Simulation summary

Sr3Ca3Sn2O (space group P-3m1), 2 + 2 superlattice | SOGGA | heat of formation -1.0 eV/atom